amorphous In-Zn oxide (In:Zn = 1:1), O atom (bonded to 1 In and 3 Zn; 3.36 Å from the defect) at interstitial H (charge +1; as a hydroxyl; nearest metals Zn at 2.3 Å, Zn at 2.3 Å, Zn at 2.6 Å, In at 2.6 Å and In at 2.8 Å) / DFT-r2SCAN (remark: not checked against measurements; a learned potential made the glass; without the cell's charged background, about 0.2 eV higher per unit of positive charge; with the core hole its sign may differ) / initial-state O 1s binding-energy shift (relative to its element's mean in the defect-free film) -0.06 eV / initial-state O 1s binding-energy shift (relative to the same atom without the defect) 0.04 eV
the reaction CH3OH* → CH2OH* + H* on Ru(10-15) precovered with 8.9 O per nm², 1.35 nm² cell / r2SCAN+rVV10//rev-vdW-DF2 (remark: the same calculation in rev-vdW-DF2 missed its lab check on clean surfaces' barriers; the layer rearranges into a higher form than its reference, and a lower one may exist; the search may have missed a lower arrangement of the layer; any barrier to entering the layer is left out) / energy of the transition state relative to the gas-phase reactant -0.09 eV
elementary step CH2C(O)O* + * → CHC(O)O* + H* on Rh(100) / harmonic transition-state theory on RPBE//rev-vdW-DF2 / log10 of the forward rate constant in s⁻¹ (200 °C) 8.1 / log10 of the forward rate constant in s⁻¹ (300 °C) 9.1 / log10 of the forward rate constant in s⁻¹ (400 °C) 9.8 / log10 of the backward rate constant in s⁻¹ (300 °C, per site at unit coverages) 7.8
InN:Te (P63mc, [Te] = 2.0×10²¹ cm⁻³, 6.25% of N sites), neutral dopants arranged periodically, cell fixed to the undoped r2SCAN cell / DFT-r2SCAN (remark: not checked against measurements) / change from spin-orbit coupling in the Fermi level's depth in the band (undoped host with as many electrons in rigid bands) -0.002 eV
zinc-blende GaP [F-43m], Pd on Ga's site, charge 0, spin 3/2, about Td symmetry, nucleus: Ga with 4 P at 2.36 Å, 7.7 Å from the atom with the most spin, mean of 12 alike / r2SCAN on HSE06 geometries (remark: the ground state is unsure) / net spin on the atom (in its Voronoi cell) 0.005 electrons
bare (110)-oriented Mo, band of the antisymmetric C-H stretch of CH3 bonded to Si (2 modes per cell) at the reacting site before the step F* + SiMe3* → SiMe3F (earlier: SiMe3F dissociates at its bond to F), computational cell 1.1 nm² in area / DFT-PBEsol (remark: such values missed their lab check in r2SCAN+rVV10) / harmonic wavenumber (intensity-weighted mean) 3030 cm-1
cubic diamond (carbon), C self-interstitial adjacent to a substitutional Ge impurity, charge state -1, Cs symmetry / RPBE at r2SCAN's lattice (remark: the defect has a further local mode, which wasn't calculated) / bond length C-C (the shortest at the defect) 1.329 Å
H3O⁺-mediated Si–N hydrolysis in the SiN_x cluster model Si(NH2)3-NH2 in aqueous acid, 4 added explicit waters, c(etchant) = 1 mol/L, along the associative path / LC-ωPBE-D3(BJ)/SMD//B3LYP-D4 (remark: this method missed its lab check; a structure keeps a stray imaginary mode) / Gibbs energy of the first intermediate relative to the separated reactants (adduct, 25 °C) -34.5 kJ/mol